ThIrSi3 (I4mm), element: Ir
functional: PBEsol, harmonic
PBEsol rms displacement of Ir along one axis at 298 K: 0.064 angstrom